Computed values

| compound | space group | system | theory | remark | result | measured |
|---|---|---|---|---|---|---|
| La2O3 | P-3m1 | (10-10)-plane biaxial strain: +2.4%, cell clamped out of plane | HSE06@PBE | - | calculated E_gap 5.7 eV | unstrained La2O3 (P-3m1): band gap 6.0 eV |
| Au3AlGa2S3Se3 | Cm | - | DFT (r2SCAN) | doubtful: it includes the strain energy of another functional's geometry | formation energy per atom -0.4 eV atom⁻¹ | - |